crystal, symmetry, case, method, remark, result
beta-CuCl, -, "(11-20) surface plane, 5.6 Å thick", GGA-PBEsol, -, mean distance to the nearest neighbour 2.232 Å; distance between the film's outermost nuclei 4.320 Å; shortest distance between two atoms 2.209 Å
anti-CdI2-type Ta2C, -, "(10-10) surface plane, 5.4 Å thick", GGA-PBEsol, -, work function 3.76 eV
Pt2GeSi, P4mm, "(110) surface plane, 9.8 Å thick", GGA-PBEsol, -, work function 4.90 eV
Te2Se, C2, "(100) surface plane, 14.4 Å thick", LDA+SOC, doubtful: it includes the strain energy of another functional's geometry, surface energy 0.31 J/m2
ReWMo2O12, I4mm, -, GGA-PBEsol, -, formation energy -1.96 eV/atom
rock-salt RbBr, -, "(110) surface plane, 4.8 Å thick", PBE+D3, doubtful: it includes the strain energy of another functional's geometry, surface energy 0.35 J/m2
Zr3Si3N8, R-3m, -, GGA-PBEsol, -, volume 10.8 Å³/atom
GaAlNAs, P3m1, "(11-20) surface, 7.1 Å film", GGA-PBEsol, -, surface energy 0.17 J/m2
Ba3SrCo4O12, Pm, -, GGA-PBEsol, -, lattice constant a 4.731 Å; lattice constant b 5.550 Å; lattice constant c 9.564 Å; β of the conventional cell 91.36 °
MgCdSi2As4, I-4, -, r²SCAN+D3(BJ), -, mean electron effective mass 0.23 m_e
IrCo3Ni2, P-3m1, "(10-10) surface plane, 4.4 Å thick", PET-OMat-S (machine-learned potential), -, surface energy 2.29 J/m2
Al5InAs5P, Cm, -, PBEsol+D3, doubtful: it includes the strain energy of another functional's geometry, formation energy -0.41 eV/atom
KRbAu2, Fm-3m, "(110) surface plane, 11.6 Å thick", HSE, -, electron affinity 2.57 eV
Mo, -, "(111)-oriented film, t ≈ 13 Å, outermost Mo atoms replaced with Au", WC, -, density of states within about 0.2 eV of the Fermi level 0.708 states/eV per atom
As, Cmce, "sheet, 5 layers", r²SCAN+D3(BJ), -, mean distance to the nearest neighbour 2.470 Å; height between the outermost atoms 24.56 Å; mean spacing of the layers 5.545 Å
rutile-type IrO2, -, "neutral O interstitial, 24-atom supercell", GGA-PBEsol, -, density of states within about 0.4 eV of the Fermi level 0.461 states/eV per atom
AuIn, -, "(110) film, about 8 Å thick, with Ag for the outermost Au", GGA-PBEsol, doubtful, density of states within about 0.2 eV of the Fermi level 0.342 states/eV per atom
In3Ga2P4As, R3m, -, GGA-PBE, -, volume 24.8 Å³/atom
Y3AlN4, P-43m, "neutral interstitial F, vs. pure elements, 32 atoms/cell", SevenNet-l3i5 (machine-learned potential), -, formation energy -4.74 eV
Hf3ZrC2N2, I4/mmm, "neutral vacancy on the Zr sublattice, vs. pure elements, 32 atoms/cell", r²SCAN, -, formation energy 4.46 eV
Hf3Zr2N5, R-3m, -, GGA-PBEsol, -, formation energy -1.99 eV/atom
MgZn2O3, Immm, -, GGA-PBEsol, -, formation energy -1.84 eV/atom
Al2NP, P3m1, "(11-20) surface, 3.5 Å film", GGA-PBEsol, -, electron affinity 3.18 eV
Mo2Co, I4/mcm, "(101) surface, 7.4 Å film", PET-OMat-S (machine-learned potential), -, surface energy 2.87 J/m2